Computed values

With PBE, we obtain for a Mg-for-Fe substitution in LiNbO3-type TiFeO₃ (substituted fraction x = 1/8) a net spin magnetisation per cell of 4 Bohr magnetons and a maximum spin magnetic moment on a single atom of 3.319 Bohr magnetons.
Calculations on a 2D sheet of ordered GaTe₀.₅Se₀.₅ [R3m] (3 monolayers) with PBE yield a harmonic mean of the directional hole effective masses of 1.188 m₀.
With PW91, we obtain for the (110) face of zinc-blende Si₀.₅Ge₀.₅ (d_slab = 5.9 Å, hydrogen termination) an E_vac − E_VBM of 4.78 eV.
With PBE, we obtain for a slab model of the (112̄0) surface of Ni₂AsI (ca. 8 Å thick, in the ordered crystal's own setting) a D(E) averaged from about 0.2 eV below to about 0.2 eV above E_F of 0.626 states/eV per atom.
With PBE+D3(BJ), we obtain for a 2D sheet of α-magnesium dichloride [R3̄m] (1-layer-thick film) an average nearest-neighbor distance of 2.508 Å, a distance between the outermost atomic planes of 2.765 Å and a lattice parameter along the a axis of 3.625 Å.
Calculations on silicon carbide [P6₃/mmc] with PBE (remark: doubtful) yield a D(E) averaged from about 0.4 eV below to about 0.4 eV above E_F of 0.092 states/eV per atom.
With PBE, we obtain for WGeSi [P4/nmm] a D(E) averaged from about 0.2 eV below to about 0.2 eV above E_F of 0.168 states/eV per atom.
Calculations on the (11-20) surface of GaBP2 [P3m1] (8.8 Å film) with GLLB-SC yield a theoretical smallest valence-to-conduction band gap at the same k-point of 1.671 eV.